Pd5Pt2Zn2 (space group Cc, #9) by r2SCAN => states at the Fermi level per eV per atom of its element (Pd 4d) 1.05, states at the Fermi level per eV per atom of its element (Pt 5d) 1.47, states at the Fermi level per eV per atom of its element (Zn 3d) 0.009
Mn2RhPd9 (space group P4/mmm) by r2SCAN => states at the Fermi level per eV per atom of its element (Mn 3d) 0.12, states at the Fermi level per eV per atom of its element (Rh 4d) 1.42, states at the Fermi level per eV per atom of its element (Pd 4d) 0.77
NaCeRhH6 (space group F-43m, #216) by r2SCAN => states at the Fermi level per eV per atom of its element (Ce 5d) 0.50, states at the Fermi level per eV per atom of its element (Ce 4f) 1.25, states at the Fermi level per eV per atom of its element (Rh 4d) 0.44, states at the Fermi level per eV per atom of its element (H 1s) 0.046
Ag2Ga (space group P-62m) by r2SCAN => states at the Fermi level per eV per atom of its element (Ag 4d) 0.073, states at the Fermi level per eV per atom of its element (Ga 4s) 0.10, states at the Fermi level per eV per atom of its element (Ga 4p) 0.50
CaZn5Ga7 (space group Imm2) by r2SCAN => states at the Fermi level per eV per atom of its element (Ca 3d) 0.24, states at the Fermi level per eV per atom of its element (Zn 3d) 0.012, states at the Fermi level per eV per atom of its element (Ga 4s) 0.13, states at the Fermi level per eV per atom of its element (Ga 4p) 0.25
PdCuSn (space group I4mm, #107) by r2SCAN => states at the Fermi level per eV per atom of its element (Pd 4d) 0.15, states at the Fermi level per eV per atom of its element (Cu 3d) 0.094, states at the Fermi level per eV per atom of its element (Sn 5s) 0.087, states at the Fermi level per eV per atom of its element (Sn 5p) 0.37
Ca2Au4InGe3 (space group P-4m2, #115) by r2SCAN => states at the Fermi level per eV per atom of its element (Ca 3d) 0.29, states at the Fermi level per eV per atom of its element (Au 5d) 0.12, states at the Fermi level per eV per atom of its element (In 5s) 0.094, states at the Fermi level per eV per atom of its element (In 5p) 0.36, states at the Fermi level per eV per atom of its element (Ge 4s) 0.050, states at the Fermi level per eV per atom of its element (Ge 4p) 0.49
NbFe6Al5 (space group Immm, #71) by r2SCAN => states at the Fermi level per eV per atom of its element (Nb 4d) 0.39, states at the Fermi level per eV per atom of its element (Fe 3d) 0.79, states at the Fermi level per eV per atom of its element (Al 3p) 0.12
Pd8SnGe2 (space group C2/m, #12) by r2SCAN => states at the Fermi level per eV per atom of its element (Pd 4d) 0.26, states at the Fermi level per eV per atom of its element (Sn 5s) 0.065, states at the Fermi level per eV per atom of its element (Sn 5p) 0.41, states at the Fermi level per eV per atom of its element (Ge 4s) 0.086, states at the Fermi level per eV per atom of its element (Ge 4p) 0.39
Ca5ZnPb3 (space group P63/mcm, #193) by r2SCAN => states at the Fermi level per eV per atom of its element (Ca 3d) 0.53, states at the Fermi level per eV per atom of its element (Zn 3d) 0.009, states at the Fermi level per eV per atom of its element (Pb 6s) 0.012, states at the Fermi level per eV per atom of its element (Pb 6p) 1.08
SrMg2Zn4 (space group I4/mmm, #139) by r2SCAN => states at the Fermi level per eV per atom of its element (Sr 4d) 0.37, states at the Fermi level per eV per atom of its element (Zn 3d) 0.003
GaAl2 (space group Fddd, #70) by r2SCAN => states at the Fermi level per eV per atom of its element (Ga 4s) 0.11, states at the Fermi level per eV per atom of its element (Ga 4p) 0.24, states at the Fermi level per eV per atom of its element (Al 3p) 0.22